{"compound": "gaseous GaMe(OAc)", "system": "name: (acetato)(methyl)gallium", "method": "binary-encounter-Bethe (BEB) theory on Hartree-Fock orbitals with an ωB97M-V threshold", "remark": "not checked against measurements", "electron-impact total ionization cross section (TICS) at 8 eV [Å²]": 0.0571, "electron-impact total ionization cross section (TICS) at 10 eV [Å²]": 0.348, "electron-impact total ionization cross section (TICS) at 12 eV [Å²]": 0.645, "electron-impact total ionization cross section (TICS) at 15 eV [Å²]": 1.40, "electron-impact total ionization cross section (TICS) at 20 eV [Å²]": 3.79, "electron-impact total ionization cross section (TICS) at 30 eV [Å²]": 7.68}
{"compound": "gaseous ZnH(NEtMe)", "system": "name: (ethylmethylamido)hydridozinc", "method": "binary-encounter-Bethe (BEB) theory on Hartree-Fock orbitals with an ωB97M-V threshold", "remark": "not checked against measurements", "electron-impact total ionization cross section (TICS) at 8 eV [Å²]": 0.0697, "electron-impact total ionization cross section (TICS) at 10 eV [Å²]": 0.490, "electron-impact total ionization cross section (TICS) at 12 eV [Å²]": 0.941, "electron-impact total ionization cross section (TICS) at 15 eV [Å²]": 2.16, "electron-impact total ionization cross section (TICS) at 20 eV [Å²]": 4.96, "electron-impact total ionization cross section (TICS) at 30 eV [Å²]": 9.15}